DFT results

encounter complex for gas-phase conversion of ReF6 and Zn(C2H5)2 into Re(C2H5)F5 and Zn(C2H5)F by ligand exchange, spin multiplicity 2 by ωB97M-V//ωB97X-D3(BJ) (remark: not checked against measurements; strong spin-orbit coupling is left out) => enthalpy at 298 K relative to the separated reactants -10.7 kJ/mol